{"compound": "LiNi2F5", "space_group": "Cmcm", "method": "DFT-r2SCAN", "average volume per atom [Å3/atom]": 11.7}